At the DFT (r2SCAN) level, the (11-20) surface of ScCuIn (space group P63/mmc) (9.0 Å film) shows a ⟨dNN⟩ of 2.699 Å, a film thickness (nucleus to nucleus) of 7.283 Å and a shortest interatomic distance of 2.562 Å.
According to DFT (r2SCAN), Al₂AgAu₂Ca (112̄0) (space group P3̄m1) (6.6 Å film) has a ⟨dNN⟩ of 2.701 Å, a film thickness (nucleus to nucleus) of 4.581 Å and a shortest interatomic distance of 2.548 Å.
According to DFT (r2SCAN), Zn₃Rh₂IrZr₃ (101̄0) (space group P6̄2m) (18.8 Å film) has a ⟨dNN⟩ of 2.639 Å, a film thickness (nucleus to nucleus) of 16.91 Å and a shortest interatomic distance of 2.579 Å.
At the DFT (PBEsol) level, ordered Zr₀.₅Ti₀.₅O₂ (1 0 0) (space group P4̄2₁m) (9.4 Å film) shows a ⟨dNN⟩ of 1.892 Å, a film thickness (nucleus to nucleus) of 9.130 Å and a shortest interatomic distance of 1.813 Å.
At the DFT (PBEsol) level, Zn₅Pd (1 1 0) (space group Amm2) (5.8 Å film) shows a ⟨dNN⟩ of 2.533 Å, a film thickness (nucleus to nucleus) of 4.502 Å and a shortest interatomic distance of 2.443 Å.
According to DFT (r2SCAN), GaAu₂CaGe (1 0 0) (space group P4/nmm) (8.6 Å film) has a ⟨dNN⟩ of 2.668 Å, a film thickness (nucleus to nucleus) of 7.475 Å and a shortest interatomic distance of 2.520 Å.
According to DFT (r2SCAN), AlCuAgTi (1 1 0) (space group P4mm) (8.0 Å film) has a ⟨dNN⟩ of 2.593 Å, a film thickness (nucleus to nucleus) of 6.060 Å and a shortest interatomic distance of 2.444 Å.
According to DFT (r2SCAN), the (001) surface of PtSbAs (space group P21/c) (9.4 Å film) has a ⟨dNN⟩ of 2.500 Å, a film thickness (nucleus to nucleus) of 7.512 Å and a shortest interatomic distance of 2.414 Å.